Calculated properties

IrCoGe₂Si₂ (R-3m)
functional: SevenNet-l3i5 (machine-learned potential)
remark: without LO-TO splitting
highest zone-center phonon frequency: 317 cm-1

4H-germanium (P6₃/mmc), (0001) plane strained biaxially by -4.5%
functional: Tersoff (force field)
lowest optical phonon at the zone centre (negative if imaginary): 81.13 cm⁻¹

Zn₆PAs₃ (R-3m)
functional: PET-OMAD-S (machine-learned potential)
bulk modulus: 72 GPa

AlInAsSb (R3m)
functional: SevenNet-l3i5 (machine-learned potential)
volume: 29.9 Å³/atom

Ni₆ScC₂Te₂ (Pm), (100) plane strained biaxially by +2.4%
functional: PBEsol
lattice constant a: 6.351 Å
lattice constant b: 3.686 Å
lattice constant c: 7.203 Å
density: 6.944 g/cm³
mean distance to the nearest neighbour: 2.016 Å
shortest distance from C to its first shell of neighbours: 1.801 Å

copper gallium oxide (P3m1), at p = 2 GPa
functional: PBE
lattice constant a: 3.209 Å
lattice constant c: 5.482 Å
density: 5.612 g/cm³
mean distance to the nearest neighbour: 1.914 Å
shortest distance from O to its first shell of neighbours: 1.833 Å
longest distance from O to its first shell of neighbours: 2.020 Å
experimental value: CuGaO2 (R-3m) at ambient pressure: density = 6.034 g/cm³ (X-ray)

NiPtCoFe (Pmmm)
functional: PBE
density of states within about 0.2 eV of the Fermi level: 0.680 states/eV per atom
spin polarisation near the Fermi level: -41.10 %
largest spin moment on one atom: 2.832 μB

SnSiC₂ (P-4m2), (110) plane strained biaxially by -3%
functional: PBEsol
strain normal to the (110) plane: 2.393 %

PbIn₃ (Cmmm), lattice parameters set to In₃Ga values
functional: PBE
calculated band gap: 0.00 eV

lanthanum yttrium oxide (P3m1)
functional: PBEsol
elastic constant C33: 151.9 GPa
elastic constant C44: 72.10 GPa
Poisson's ratio (Hill average): 0.363
longitudinal speed of sound in a polycrystal: 5.459 km/s
transverse speed of sound in a polycrystal: 2.528 km/s
elastic Debye temperature: 346.7 K

Ni₂Pt (P2/m), (001) plane strained biaxially by +1%
functional: PBEsol
longest distance from Ni to its first shell of neighbours: 2.748 Å
strain normal to the (001) plane: -0.704 %

MnCd₄S₅ (R3m), (0001) plane strained biaxially by -1%
functional: LDA
net magnetic moment: 0.50 μB/atom